Formula & Symmetry & Case & Functional & Remark & Result \\
\hline
perovskite-phase BaZrO3 with Mg occupying 1 of the Ba sites in 8 formula units & - & stress-free, space group Amm2 & HSE06 on r2SCAN+rVV10 geometries & not checked against measurements & calculated band gap 4.96 eV \\
substitutional Mo on the Ni sublattice at the Σ5 (310)/[001] STGB in fluorite NiSi2 & - & Ni substitutional site, 3.5 Å off the boundary plane, 1 solute/0.92 nm² & r2SCAN & not checked against measurements & segregation energy from a substitutional site in bulk NiSi2 (negative if bound) 0.53 eV \\
CH3CHOH adsorbed on Ru(0001) precovered with 2.0 CH2CHCHCH2 per nm² & - & 1.02 nm² cell & rev-vdW-DF2 & this method missed its lab check on clean surfaces & formation energy (against CH4(g), H2O(g) and H2(g)) 1.40 eV; change in adsorption energy from the clean surface (positive if weaker) 0.17 eV \\
F diffusion along a Σ9 symmetric tilt grain boundary in bcc Mo with (114) boundary plane and [1-10] tilt axis & - & - & r2SCAN & this method missed its lab check & segregation energy from its most stable site in bulk Mo (negative if bound) -2.78 eV \\
sixfold-coordinated site on GaF3(01-12) & - & ligand transfer F* + SiHCl(CH3)2 → Cl* + SiHF(CH3)2, which hands Cl to a top Ga atom (originally bonded to 6 F), 2.01 nm² supercell & rev-vdW-DF2//r2SCAN+rVV10 & r2SCAN+rVV10 missed its lab check on barriers; a lower path may exist & activation barrier (from the adsorbed state) 0.87 eV; transition-state energy (relative to the separated reactants) -0.16 eV; reverse barrier (from the adsorbed products) 1.52 eV \\
Si(100)-(2×1), with one F on each dimer atom & - & Al atom (in C4H10Al; bonded to 2 C, and to 2 F of the surface) of reacted AlEt3 (split into C4H10AlF (with F from the slab, on F) and C2H5 (on Si)), coverage 0.85 per nm² & PBEsol ΔSCF on r2SCAN+rVV10 geometries & its lab check passed, but had no case like this; its calibration, in a metal, may not carry over; other products may be lower & core-level Al 2p3/2 binding energy (from the vacuum level of the adsorbate-free surface, calibrated to one measured line) 79.31 eV \\
tetragonal strontium titanium oxide & I4/mcm & vanadium at the Ti position, charge 0, spin 1/2, about C1 symmetry, nucleus: V with 6 O at 1.75 to 2.02 Å, part of the defect and with the most spin & r2SCAN on HSE06 geometries & some of the distortion may be the host's own & net spin on the atom (in its Voronoi cell) 0.880 electrons \\
amorphous indium gallium zinc oxide with an atomic ratio of In:Ga:Zn = 2:1:3 & - & O atom (neighbours Zn at 1.94 Å (which has 4 O), In at 2.04 Å (5 O), In at 2.05 Å (5 O); 3.08 Å from the defect) at an O vacancy (charge 0; the missing O was bonded to 2 In and 1 Zn; nearest metals Zn at 1.7 Å, In at 1.9 Å, In at 2.1 Å, In at 3.3 Å and Zn at 3.5 Å), 1 eV smearing, energy calibration from the experimental ZnO peak position & r2SCAN with a full core hole & such values missed their lab check; a learned potential made the glass; it may ionize in a larger cell & onset of the O K-edge absorption (where the cross-section reaches 0.25 Mb) 531.13 eV; centroid of the O K-edge absorption (over 528 to 548 eV) 538.55 eV; peak energy of the O K-edge absorption (1st of 2 peaks) 533.0 eV; peak energy of the O K-edge absorption (2nd of 2 peaks) 538.9 eV \\
gas-phase formation of ZnH2 and C2H6 from ZnH(C2H5) and H2 by protonolysis & - & - & ωB97M-V//ωB97X-D3(BJ) & this method missed its lab check on activation energies & activation enthalpy at 298 K (from separated reactants, singlet path) 164.3 kJ/mol \\
EtSH adsorbed on fluorinated rutile GeO2(110), with 5.6 terminal F and 5.6 bridging F per nm² & - & non-dissociative adsorption, θ = 0.93 nm⁻² & r2SCAN+rVV10 & the gap nearly closes, so it's sensitive to the cell and method & shortest nonbonded distance from adsorbate S to surface F 3.06 Å \\
(0001) face of beta-Si3N4 bearing 6.0 NH2 and 6.0 NH species per square nanometre & - & surface N atom (bonded to H and Si, and to N of the adsorbate; level with the adsorbate-free surface's top heavy atom) beside reacted atomic N (turned into NH (with H from the slab, on N)), θ = 0.67 nm⁻² & HSE06 ΔSCF on r2SCAN+rVV10 geometries & its lab check passed, but had no case like this; other products may be lower & core-level N 1s binding energy (from the vacuum level of the adsorbate-free surface, calibrated to one measured line) 403.33 eV; core-level N 1s binding-energy shift (relative to the substrate's own line) 2.89 eV \\
tungsten monocarbide & P-6m2 & Os diffusion by exchange with a vacancy, on the W sublattice, in a pair with one W vacancy & r2SCAN & not checked against measurements; activation energies built on it missed their lab check & migration barrier (along [001]) 4.34 eV; upper bound on the migration barrier (in all three dimensions) 4.77 eV; top of the highest hop in which the guest moves (above the lowest guest-vacancy pair) 3.11 eV \\
amorphous indium gallium zinc oxide with an atomic ratio of In:Ga:Zn = 2:1:1 & - & O atom (neighbours Ga at 1.86 Å (which has 4 O), Zn at 2.04 Å (5 O), In at 2.18 Å (6 O), In at 2.46 Å (6 O)), quenched structure 7, no defects, broadening of 1 eV, energy axis shifted so the ZnO peak matches experiment & r2SCAN with a full core hole & not checked against measurements; a learned potential made the glass & peak cross-section of the O K-edge absorption (the only peak) 1.09 Mb \\
solid C10H14GeN2 (SMILES CC(C)(C)[N]1[Ge][NH]c2ccccc21) & - & molecular crystal, space group P-1, 16 formula units per primitive cell & r2SCAN-D4//rev-vdW-DF2 & the same calculation in rev-vdW-DF2 missed its lab check on differences between like compounds & static sublimation energy (no vibrations) 97.4 kJ/mol; sublimation enthalpy at 298 K (estimated as the static energy minus 2RT) 92.5 kJ/mol; D4 dispersion part of the static sublimation energy 57.9 kJ/mol \\
the reaction HI* → H* + I* on Ir(111) precovered with 13.6 F per nm² & - & 1.03 nm² cell & harmonic transition-state theory on rev-vdW-DF2 & this method missed its lab check on clean surfaces' barriers & log10 of the backward rate constant in s⁻¹ (300 °C, per site at unit coverages) 6.6 \\
H2 adsorbate on a substrate-free WS2 monolayer & - & non-dissociative adsorption, θ = 0.72 nm⁻² & ωB97M-V//r2SCAN+rVV10 & not checked against measurements & adsorption energy (negative if bound) -0.05 eV \\
amorphous InGaZnO4 (a-InGaZnO4) & - & Zn atom (neighbours O at 1.96, 2.12 and 2.15 Å; H at 1.78 Å; nearest metal Zn at 2.51 Å; 1.56 Å from the defect) at an O vacancy holding one H (charge -1; as H on metal; the missing O was bonded to 1 Ga and 3 Zn; nearest metals Zn at 1.6 Å, Zn at 1.8 Å, Ga at 1.9 Å, Zn at 2.0 Å and In at 3.4 Å) & r2SCAN & such values missed their lab check; a learned potential made the glass; metals trap two of the electrons, and in HSE06 such forms are almost never as stable as charge +1 & quadrupole coupling C_Q of ⁶⁷Zn 7.5 MHz; field-gradient asymmetry η 0.52 \\
4H-carborundum & - & defect pair of B at the C position and Mg at the Si position, on the quasi-cubic site of C and the quasi-cubic site of Si, net spin 1 μB at charge +2 and 2 μB at charge +1 & HISS & it has rearranged away from the named sites; one charge is never the lowest (negative U); the same atoms are lower as another defect; such values missed their lab check & relaxation energy (charge +2, from the geometry of charge +1) 0.48 eV; Huang Rhys factor (charge +2, from the geometry of charge +1) 11; effective phonon energy (charge +2, along the +2/+1 configuration coordinate) 38 meV; relaxation energy (charge +1, from the geometry of charge +2) 0.54 eV; Huang Rhys factor (charge +1, from the geometry of charge +2) 12; effective phonon energy (charge +1, along the +2/+1 configuration coordinate) 39 meV \\
clean (110) surface of AlAs & - & reaction GaCl3(g) → GaCl2* + Cl* (dissociative adsorption; GaCl2 goes to the As atom and Cl to the Al atom) at two bonded surface atoms (bare Al and bare As), cell area 1.36 nm² & rev-vdW-DF2//r2SCAN+rVV10 & not checked against measurements & adsorption energy before reaction (negative if bound) -2.53 eV \\
tantalum monocarbide & Fm-3m & In diffusion by exchange with a vacancy, C sublattice, paired with V_C, rich limits at the elemental references or the onset of spontaneous vacancy formation, other compounds not considered & r2SCAN & this method missed its lab check; diffusion in real samples may be far faster & activation energy of diffusion with equilibrium vacancies (Ta-rich) 2.89 eV; activation energy of diffusion with equilibrium vacancies (C-rich) 3.52 eV \\
SiHCl2 adsorbed on Si-terminated PtSi(011) (axes b < a < c) precovered with 4.4 PF3 per nm² & - & 1.58 nm² cell & rev-vdW-DF2 & this method missed its lab check on clean surfaces; the surface itself rearranges; the layer rearranges into a higher form than its reference, and a lower one may exist; an adsorbed state may be short-lived; the layer has a lower arrangement that the search missed; the search may have missed a lower arrangement of the layer & formation energy (against HCl(g), SiH4(g) and H2(g)) -2.08 eV; change in adsorption energy from the clean surface (positive if weaker) 0.55 eV \\
wurtzite GaN & P63mc & Fe on Ga's site next to interstitial H, net spin 5 μB at charge +1 and 4 μB at charge 0, in a metastable form at charge +1 & HSE06 + one-dimensional multiphonon theory & the carrier changes its orbital on the way; one vibration describes it poorly; from an extrapolated curve; other routes probably dominate; such values missed their lab check badly, and real capture can be far faster & direct multiphonon capture cross-section at 300 K (electron capture at charge +1) 9.5e-17 cm²; direct multiphonon capture cross-section at 150 K (electron capture at charge +1) 1.3e-16 cm²; direct multiphonon capture cross-section at 450 K (electron capture at charge +1) 1.1e-16 cm²; direct multiphonon capture coefficient at 300 K (electron capture at charge +1) 2.5e-09 cm³/s; activation energy of the capture cross-section near 300 K (electron capture at charge +1) 0.00 eV \\
amorphous In-Ga-Zn oxide (In:Ga:Zn = 3:1:1) & - & O atom (bonded to 3 In and 1 Ga at 1.98 to 2.27 Å), defect-free, quenched sample 7 & r2SCAN & such values missed their lab check; a learned potential made the glass & quadrupole coupling C_Q of ¹⁷O 2.81 MHz; field-gradient asymmetry η 0.32 \\
8-formula-unit perovskite SrTiO3 cell containing 2 Na in place of Sr and 1 vacant O site & - & lowest-energy ordering sampled, stress-free Pm structure, pseudocubic axes labeled so that a ≤ b ≤ c & LDA & the same calculation in PBEsol on the r2SCAN+rVV10 structure missed its lab check; its symmetry isn't settled & optical permittivity along a 6.16; optical permittivity along b 6.07; optical permittivity along c 5.87 \\
Si0.5Ge0.5(100) p(2×2) buckled-dimer surface with 0.8 O atoms nm⁻² adsorbed on the initially clean surface & - & removal of one surface atom as GeO(g), 1.23 nm² supercell & rev-vdW-DF2//r2SCAN+rVV10 & not checked against measurements; a rebuilt layer, which a real surface needn't reach; an upper bound; one random arrangement of the alloy & removal energy (at the easiest site found, with any ligands taken from the surface) 4.13 eV \\
bare Cu(111) surface & - & Al atom (in C2H6Al; bonded to 2 C, and to 3 Cu of the surface) of the adsorbed product of the step AlMe3 → AlMe2* + Me*, θ = 1.14 nm⁻² & PBEsol ΔSCF on r2SCAN+rVV10 geometries & its lab check passed, but had no case like this; its calibration, in a metal, may not carry over; the product may have lower forms & core-level Al 2p3/2 binding energy (from the Fermi level, calibrated to one measured line) 72.41 eV \\
HCOOH adsorbed on the hydroxylated (0001) surface of wurtzite ZnO with 5.6 bridging OH per nm² & - & non-dissociative adsorption, θ = 0.92 nm⁻² & HSE06-D3//r2SCAN+rVV10 & not checked against measurements; the slab has an unscreened polarization field; at best metastable, as a reacted form is lower in r2SCAN+rVV10; a bond of the surface opens & adsorption energy (negative if bound) -1.53 eV \\
(SH + H)/Ge(100)-(2×1) with one pair on every dimer and all pairs oriented alike along the row & - & band of the rock of CH3 bonded to Si (the highest in wavenumber of 3 such; 3 modes per cell) at the reacting site after the step S-H* + SiMe3(NMe2) → S-SiMe3* + HNMe2, 1.3 nm² surface cell & rev-vdW-DF2 & the product may have lower forms & harmonic wavenumber (intensity-weighted mean) 834 cm-1 \\
non-crystalline ZnSnO3 & - & reaction Zn-O + NH3 → Zn-NH2 + H-O of one molecule with one Zn-O bond, arithmetic mean across 3 typical bonds & r2SCAN on r2SCAN+rVV10 geometries & the same calculation in r2SCAN+rVV10 missed its lab check on reaction energies; a learned potential made the glass; the search is unsure in glasses with a metal; at some sites it includes a lasting rearrangement of the glass; at some sites the energy may include a settling of the glass & reaction energy (from the free gas and the empty glass, negative if favourable) 1.42 eV \\
wurtzite aluminium nitride & - & Hf at the Al position, charge -1, spin 1, about Cs symmetry, nucleus: Hf with 5 N at 2.06 to 2.80 Å, part of the defect and with the most spin & r2SCAN on HSE06 geometries & the ground state is unsure & net spin on the atom (in its Voronoi cell) 0.683 electrons \\
sapphire (aluminium oxide) & - & defect pair of N at the O position and Si at the Al position, charge -1, spin 1/2, about C1 symmetry, nucleus: Si with 1 N at 1.68 Å and 2 O at 1.76 to 1.77 Å, part of the defect and with the most spin & HSE06 & this charge is never the stable one; the isotropic part lacks core polarization & principal ²⁹Si hyperfine value (smallest in size) -2012 MHz; principal ²⁹Si hyperfine value (middle in size) -2013 MHz; principal ²⁹Si hyperfine value (largest in size) -2187 MHz \\
bare Pt(111) & - & band of the Ru-O stretch of O bonded to Ru (one mode per cell) at the reacting site after the step RuO4 → RuO3* + O*, 1.1 nm² cell & rev-vdW-DF2 & the product may have lower forms & mean length of the stretching bonds 1.685 Å \\